Calculated properties

Within DFT-PBEsol, the (100) surface of Pd3Ag [#139] (7.8 Å film) is found to have an average nearest-neighbor distance of 2.723 Å, a slab thickness d between the centres of the outermost atoms of 6.041 Å and a min. internuclear distance of 2.708 Å.